{"compound": "SnO(001) (P4/nmm)/K2O(111) (Fm-3m)", "method": "r2SCAN+rVV10", "separation work [J m-2]": 0.24, "shortest nearest-neighbour distance across the interface [Å]": 3.81, "interface dipole [eV]": 1.83}
{"compound": "P63mc MoN(10-11) on Pbca ZnAs(001)", "method": "r2SCAN+rVV10", "shortest nearest-neighbour distance across the interface [Å]": 2.01, "interface dipole [eV]": -0.56}
{"compound": "TiSi2(010) (Cmcm)/MnBi(10-10) (P63/mmc)", "method": "r2SCAN+rVV10", "separation work [J m-2]": 1.70, "shortest nearest-neighbour distance across the interface [Å]": 2.53, "work function of TiSi2 minus that of MnBi [eV]": -0.76}
{"compound": "C49-TiSi2 on Si(110), with segregated Sr", "method": "r2SCAN meta-GGA", "areal energy density of the interface [J m-2]": 1.14}
{"compound": "SrF2(110) (Fm-3m)/ZrO2(110) (Pca21)", "method": "r2SCAN+rVV10", "separation work [J m-2]": 1.30, "shortest nearest-neighbour distance across the interface [Å]": 2.09, "interface dipole [eV]": -1.17}
{"compound": "2D heterostructure ZrSSe/MoSTe", "method": "r2SCAN+rVV10 with HSE06 band edges", "remark": "unreliable, as it has next to no gap", "E_c(ZrSSe) - E_c(MoSTe) [eV]": -1.195}
{"compound": "Co2Si(100) (Pnma)/Y2SiO5(20-1) (C2/c)", "method": "r2SCAN+rVV10", "remark": "this method failed a lab check: work of separation", "separation work [J m-2]": 1.67}
{"compound": "film of BN(0001) (P63/mmc) on MoSe2(0001) (P63/mmc)", "method": "r2SCAN+rVV10 with HSE06 band edges", "E_v(BN) - E_v(MoSe2) [eV]": -1.44, "E_c(BN) - E_c(MoSe2) [eV]": 2.68}
{"compound": "2D heterostructure CdI2/BiI3", "method": "HSE06 with r2SCAN's spin-orbit shift", "calculated energy gap of BiI3 [eV]": 2.164, "calculated energy gap of CdI2 [eV]": 3.116}
{"compound": "SiB3(110) (Imma)/6H SiC(10-10)", "method": "r2SCAN+rVV10", "shortest nearest-neighbour distance across the interface [Å]": 1.57}
{"compound": "Al2Ti2O7/WS2 monolayer insulator-semiconductor interface", "method": "r2SCAN with hybrid band edges", "remark": "a learned potential made the glass; this method failed its lab check", "E_c(Al2Ti2O7) - E_c(WS2) [eV]": 0.71, "E_v(WS2) - E_v(Al2Ti2O7) [eV]": 2.771}
{"compound": "Co2Si(001) (Pnma)/AlInP2(100) (P-4m2) [zincblende (110)]", "method": "r2SCAN+rVV10", "shortest nearest-neighbour distance across the interface [Å]": 2.15, "interface dipole [eV]": -0.28}